| Compound | System | Method | Remark | Result |
|---|---|---|---|---|
| single gas-phase pair of neutral Zr and Cd atoms | lowest electronic state found, spin-unrestricted | scalar-relativistic PBE0 | unlike r2SCAN's | net number of unpaired electrons at 0.5 Å 4 |
| single gas-phase pair of neutral Ti and Cs atoms | lowest electronic state found, spin-unrestricted | scalar-relativistic ωB97M-V | unlike r2SCAN's | net number of unpaired electrons at 0.4 Å 3; net number of unpaired electrons at 1.5 Å 3 |
| single gas-phase pair of neutral P and Re atoms | lowest electronic state found, spin-unrestricted | scalar-relativistic r²SCAN | - | net number of unpaired electrons at 0.25 Å 0.00; net number of unpaired electrons at 0.3 Å 2; net number of unpaired electrons at 0.35 Å 2; net number of unpaired electrons at 0.4 Å 0.00; net number of unpaired electrons at 0.45 Å 0.00; net number of unpaired electrons at 0.5 Å 0.00 |
| an isolated pair of neutral Zr and Ru atoms | lowest electronic state found, spin-unrestricted | scalar-relativistic CCSD(T) | unlike r2SCAN's | net number of unpaired electrons at 0.5 Å 0.00; net number of unpaired electrons at 0.7 Å 0.00 |
| single gas-phase pair of neutral H and Pt atoms | lowest electronic state found, spin-unrestricted | scalar-relativistic r²SCAN | - | net number of unpaired electrons at 0.07 Å 1; net number of unpaired electrons at 0.1 Å 1; net number of unpaired electrons at 0.125 Å 1; net number of unpaired electrons at 0.15 Å 1; net number of unpaired electrons at 0.2 Å 1; net number of unpaired electrons at 0.25 Å 1 |
| single gas-phase pair of neutral O and La atoms | lowest electronic state found, spin-unrestricted | scalar-relativistic Hartree-Fock | the basis may hold a barely bound electron too tightly; unlike r2SCAN's | net number of unpaired electrons at 0.35 Å 3 |
| single gas-phase pair of neutral O and Cr atoms | lowest electronic state found, spin-unrestricted | scalar-relativistic MP2 | unlike r2SCAN's | net number of unpaired electrons at 0.6 Å 0.00; net number of unpaired electrons at 1.2 Å 2; net number of unpaired electrons at 1.3 Å 2 |
| single gas-phase pair of neutral P and Ti atoms | lowest electronic state found, spin-unrestricted | scalar-relativistic r²SCAN | - | net number of unpaired electrons at 1.3 Å 3; net number of unpaired electrons at 1.4 Å 3; net number of unpaired electrons at 1.5 Å 3; net number of unpaired electrons at 1.6 Å 1; net number of unpaired electrons at 1.8 Å 1; net number of unpaired electrons at 2 Å 1 |
| an isolated pair of neutral C and Ag atoms | lowest electronic state found, spin-unrestricted | scalar-relativistic r²SCAN | - | net number of unpaired electrons at 0.45 Å 3; net number of unpaired electrons at 0.5 Å 3; net number of unpaired electrons at 0.6 Å 1; net number of unpaired electrons at 0.7 Å 1; net number of unpaired electrons at 0.8 Å 1; net number of unpaired electrons at 0.9 Å 1 |
| single gas-phase pair of neutral Sr and Sn atoms | lowest electronic state found, spin-unrestricted | scalar-relativistic r²SCAN | - | net number of unpaired electrons at 0.7 Å 4; net number of unpaired electrons at 0.8 Å 0.00; net number of unpaired electrons at 0.9 Å 0.00; net number of unpaired electrons at 1 Å 0.00; net number of unpaired electrons at 1.1 Å 0.00; net number of unpaired electrons at 1.2 Å 0.00 |
| single gas-phase pair of neutral Sb and Te atoms | lowest electronic state found, spin-unrestricted | scalar-relativistic r²SCAN | - | net number of unpaired electrons at 0.8 Å 3; net number of unpaired electrons at 0.9 Å 1; net number of unpaired electrons at 1 Å 1; net number of unpaired electrons at 1.1 Å 1; net number of unpaired electrons at 1.2 Å 1; net number of unpaired electrons at 1.3 Å 1 |
| single gas-phase pair of neutral Na and Rh atoms | lowest electronic state found, spin-unrestricted | scalar-relativistic PBE0 | unlike r2SCAN's | net number of unpaired electrons at 0.2 Å 0.00; net number of unpaired electrons at 0.25 Å 0.00 |
| a free neutral Os atom | lowest spin-unrestricted state found | scalar-relativistic r²SCAN | lacks spin-orbit coupling, which matters here | net number of unpaired spins 4 |
| an isolated pair of neutral B and Cl atoms | lowest electronic state found, spin-unrestricted | scalar-relativistic r²SCAN | - | net number of unpaired electrons at 0.3 Å 2; net number of unpaired electrons at 0.35 Å 2; net number of unpaired electrons at 0.4 Å 2; net number of unpaired electrons at 0.45 Å 2; net number of unpaired electrons at 0.5 Å 2; net number of unpaired electrons at 0.6 Å 2 |
| single gas-phase pair of neutral Kr and Ta atoms | lowest electronic state found, spin-unrestricted | scalar-relativistic ωB97M-V | unlike r2SCAN's | net number of unpaired electrons at 2.2 Å 3; net number of unpaired electrons at 2.4 Å 3 |
| single gas-phase pair of neutral In and Bi atoms | lowest electronic state found, spin-unrestricted | scalar-relativistic ωB97M-V | unlike r2SCAN's | net number of unpaired electrons at 0.45 Å 2; net number of unpaired electrons at 0.5 Å 2 |
| single gas-phase pair of neutral Te and W atoms | lowest electronic state found, spin-unrestricted | scalar-relativistic r²SCAN | - | net number of unpaired electrons at 0.4 Å 2; net number of unpaired electrons at 0.5 Å 2; net number of unpaired electrons at 0.6 Å 0.00; net number of unpaired electrons at 0.7 Å 0.00; net number of unpaired electrons at 0.8 Å 0.00; net number of unpaired electrons at 0.9 Å 0.00 |
| an isolated pair of neutral Ca and Tl atoms | lowest electronic state found, spin-unrestricted | scalar-relativistic MP2 | unlike r2SCAN's | net number of unpaired electrons at 0.5 Å 1 |
| single gas-phase pair of neutral Li and Mo atoms | lowest electronic state found, spin-unrestricted | scalar-relativistic LDA | unlike r2SCAN's | net number of unpaired electrons at 0.5 Å 1; net number of unpaired electrons at 1.1 Å 1; net number of unpaired electrons at 1.2 Å 1; net number of unpaired electrons at 1.5 Å 3 |
| an isolated pair of neutral S and Tc atoms | lowest electronic state found, spin-unrestricted | scalar-relativistic ωB97M-V | unlike r2SCAN's | net number of unpaired electrons at 0.4 Å 1; net number of unpaired electrons at 0.45 Å 1; net number of unpaired electrons at 1.6 Å 1 |
| single gas-phase pair of neutral V and Ta atoms | lowest electronic state found, spin-unrestricted | scalar-relativistic MP2 | unlike r2SCAN's | net number of unpaired electrons at 1.6 Å 0.00 |
| single gas-phase pair of neutral Mn and Tc atoms | lowest electronic state found, spin-unrestricted | scalar-relativistic MP2 | less sure, as one determinant describes the pair poorly; unlike r2SCAN's | net number of unpaired electrons at 2 Å 0.00 |
| single gas-phase pair of neutral O and Rh atoms | lowest electronic state found, spin-unrestricted | scalar-relativistic ωB97M-V | unlike r2SCAN's | net number of unpaired electrons at 1.1 Å 1 |
| an isolated pair of neutral V and Ge atoms | lowest electronic state found, spin-unrestricted | scalar-relativistic PBE0 | unlike r2SCAN's | net number of unpaired electrons at 2.2 Å 5 |